Simulation summary

formula  space group  system  theory  remark  result
hafnium zirconate  #7  Mg_{Hf}-Hᵢ, net magnetization 1 μB (q = 0), 0 μB (q = -1), metastable geometry for q = 0  DD-r²SCAN  one charge is never the lowest (negative U)  total mass-weighted distortion ΔQ (0/-1) 3.97 amu^½ Å; maximum ionic displacement between the 0 and -1 charge states 0.58 Å
monoclinic indium gallium zinc oxide  #10  Hf_{In}-V_{Ga}, cation-ordered, 6-fold O-coordinated In site at a mean 2.19 Å, total moment 0 μB (charge +2) and 1 μB (charge +1), metastable at charges +2 and +1  DFT-r2SCAN  the same atoms are lower as another defect; the spin is unsure; may be a broken-symmetry spin state  total mass-weighted distortion ΔQ (+2/+1) 1.46 amu^½ Å; maximum ionic displacement between the +2 and +1 charge states 0.11 Å
monoclinic HfO2  P21/c  Si on Hf's site next to Si on Hf's site, net spin 0 μB at charge -2 and 1 μB at charge -3, in a metastable form at charge -2  DD-r²SCAN  one charge is never the lowest (negative U); the pair isn't bound at some charges  total mass-weighted distortion ΔQ (-2/-3) 8.17 amu^½ Å; maximum ionic displacement between the -2 and -3 charge states 1.13 Å
cubic indium sesquioxide  -  Ir_{In} defect, 6-fold O-coordinated In site, mean distance 2.18 Å, total magnetic moment 2 μB for q = +2 and 1 μB for q = +1  DFT-r2SCAN  -  total mass-weighted distortion ΔQ (+2/+1) 1.49 amu^½ Å; maximum ionic displacement between the +2 and +1 charge states 0.11 Å
alpha-quartz silicon(IV) oxide  -  C_{O}-V_{O}, total magnetic moment 0 μB for q = +2 and 1 μB for q = +1  DD-r²SCAN  an unsure charge correction  total mass-weighted distortion ΔQ (+2/+1) 2.35 amu^½ Å; maximum ionic displacement between the +2 and +1 charge states 0.24 Å
β-gallia  #12  N_{O}-V_{O}, O sites with 4 Ga ligands, mean bond length 2.01 Å, and 3 Ga ligands, mean bond length 1.87 Å, net spin moment 0 μB when the charge is +3 and 1 μB when it is +2  DD-r²SCAN  the pair isn't bound at some charges  total mass-weighted distortion ΔQ (+3/+2) 4.34 amu^½ Å; maximum ionic displacement between the +3 and +2 charge states 0.58 Å
monoclinic ZrO2  P21/c  Se on O's site, on the O site with 3 Zr neighbours at a mean 2.09 Å, net spin 0 μB at charge +2 and 1 μB at charge +1, in a metastable form at charge +2  DFT-r2SCAN  it has rearranged away from the named sites; one charge is never the lowest (negative U)  total mass-weighted distortion ΔQ (+2/+1) 5.06 amu^½ Å; maximum ionic displacement between the +2 and +1 charge states 0.42 Å
interstitial oxygen near the interface between amorphous Al₂O₃ and the underlying amorphous In₃GaZn₂O₈  -  d = 5.6 Å from interface 1 into a-Al₂O₃, first shell: 1 Al / 1 O (charge 0), 3 Al (charge -2)  DFT-HSE06  one site in one model; a metastable level; the defect moves or rebonds away from this site; its depth differs with its charge; this method missed its lab check; includes rebonding  mass-weighted distortion ΔQ (0/-1) 19.9 amu^½ Å
alpha-Al2O3  R-3c  Y on Al's site next to a vacancy of O, net spin 1 μB at charge +1 and 0 μB at charge 0  DD-r²SCAN  -  total mass-weighted distortion ΔQ (+1/0) 1.60 amu^½ Å; maximum ionic displacement between the +1 and 0 charge states 0.18 Å
Zn replacing Al near the interface of an amorphous Al₂O₃ layer on amorphous InGaZnO₄  -  layer: amorphous Al₂O₃, distance from interface 2: 2.0 Å, bonded atoms: 4 O  DFT-HSE06  one site in one model; involves a charge at which the stack's own anions bond to each other; not converged with the cell's size; this method missed its lab check; includes rebonding  mass-weighted distortion ΔQ (+1/-1) 16.1 amu^½ Å
4H-carborundum  -  Ge_{Si}-V_{Si}, both defects at cubic (k) sites of the Si sublattice, net magnetic moment 2 μB when the charge is -2 and 1 μB when it is -3  HISS  the spin is unsure; the pair isn't bound at some charges  total mass-weighted distortion ΔQ (-2/-3) 0.78 amu^½ Å; maximum ionic displacement between the -2 and -3 charge states 0.08 Å
interstitial C near the interface of amorphous HfO2 on amorphous InGaZn4O7  -  4.5 Å into the amorphous InGaZn4O7 from interface 2, bonded to 3 O at charge +4, bonded to 1 Ga + 2 O at charge +2  DFT-HSE06  one site in one model; the glass itself may hold the carrier; not converged with the cell's size; this method missed its lab check; includes rebonding  mass-weighted distortion ΔQ (+4/+2) 22.3 amu^½ Å